Calculated properties

Crystal; Space group; System; Method; Result
Hf3C2N; P-3m1; -; DFT-r2SCAN; E_form -1.42 eV/atom
ORb5; P4/mbm, #127; spin-orbit: if heavy; DFT-r2SCAN; "e-ph-limited resistivity at 300 K, minimised over current direction 6.64 μΩ cm; electrical resistivity anisotropy ratio (max/min) 3.70; r2SCAN Ziman electron-phonon resistivity at 77 K, SOC-corrected where applicable 2.87 μΩ cm; (1/ρ)(dρ/dT) of the phonon-limited resistivity at 300 K in r2SCAN with any SOC correction 0.344 % per K; Drude relaxation time at 300 K (r2SCAN, with any spin-orbit correction) 56.9 fs; unscreened plasma frequency (r2SCAN, spin-orbit corrected where applicable) 2.58 eV"